First-principles data

crystal	case	functional	remark	log10 of the first-order rate constant for reaction of the adsorbed species, in s⁻¹, at 250 °C
bare TiN(100)	reaction Hf(MeCp)2Me2 → Hf(MeCp)Me2* + MeCp* (Hf(MeCp)2Me2 = dimethylbis(methylcyclopentadienyl)hafnium), 1.78 nm² cell, gas at 10 Pa	transition-state theory on optB88-vdW//r²SCAN+rVV10	r2SCAN+rVV10 missed its lab check on sticking probabilities; with estimated vibrations	-0.9